Computed values

IrRuP₂ (P2₁/m) by r2SCAN meta-GGA -> K_0 205 GPa
VNbTa₆P₈ (Cmm2) by r2SCAN meta-GGA -> K_0 207 GPa
SnCa₂Te₃ (I4/mmm) by r2SCAN meta-GGA -> K_0 41 GPa
Cu₂BaO₄ (I4₁/a) by r2SCAN+U -> K_0 113 GPa
Pd₃MoLi (I4mm) by r2SCAN meta-GGA -> K_0 117 GPa
MgSb2O6 (P42/mnm) by r2SCAN meta-GGA -> K_0 187 GPa
Ti₈In₃O₁₇ (C2/m) by r2SCAN meta-GGA -> K_0 124 GPa
Ti4NbC4 (I4/m) by r2SCAN meta-GGA -> K_0 222 GPa
SiO2 (C2/m) by r2SCAN+rVV10 -> K_0 15 GPa [measured: SiO2 (amorphous): bulk modulus = 37.8 GPa (298 K)]
ScBiY₂O₆ (R-3) by r2SCAN meta-GGA -> K_0 129 GPa
Ir₂Nb₂Ca (I4/mmm) by r2SCAN meta-GGA -> K_0 157 GPa
Ir₃Ba₂O₁₀ (C2/m) by r2SCAN meta-GGA -> K_0 131 GPa
Ga₃₃Co₃₄Zr₃ (P4/m) by r2SCAN meta-GGA -> K_0 172 GPa
Li5Mo3O12 (P-1) by r2SCAN+U -> K_0 33 GPa
Ta₁₄CsSi₁₄N₃₅ (P3) by r2SCAN meta-GGA -> K_0 77 GPa
Ni₁₂TiSi₃ (Im-3m) by r2SCAN meta-GGA -> K_0 233 GPa
ThSi (Fm-3m) by DFT (PBEsol) -> K_0 94 GPa
Al₅Sc₃O₁₂ (Ia-3d) by r2SCAN meta-GGA -> K_0 194 GPa
HfMgGd₃KO₈ (P-42₁m) by r2SCAN meta-GGA -> K_0 113 GPa
Ti₄AlGe₂AsO₁₆ (Cmmm) by r2SCAN+rVV10 -> K_0 244 GPa
Sc₃SbTe (Pnma) by DFT (PBEsol) -> K_0 76 GPa
Ba₃Ge₂Si₂Te (I-42m) by r2SCAN+rVV10 -> K_0 33 GPa
Rb2CdO2 (Pbcn) by r2SCAN+rVV10 -> K_0 46 GPa
CaCdMn₁₁Al₇Si₁₁O₄₈As (P1) by r2SCAN+U -> K_0 170 GPa
WLiCsO₄ (Cc) by r2SCAN meta-GGA -> K_0 25 GPa
BiNaTeS (R3m) by r2SCAN+rVV10 -> K_0 38 GPa
HfCu₂I₆ (P2₁/c) by r2SCAN+rVV10 -> K_0 15 GPa
Ni₁₂Zn₇GdO₃₁F (Cm) by r2SCAN+U -> K_0 163 GPa
Ti₂HgOTe₂ (P4/mmm) by r2SCAN meta-GGA -> K_0 28 GPa
LaBiO3 (R-3m) by r2SCAN+U -> K_0 44 GPa
BeGeAsP (Cc) by r2SCAN meta-GGA -> K_0 84 GPa
K8HC13O(OH)7 (P-1) by r2SCAN+rVV10 -> K_0 39 GPa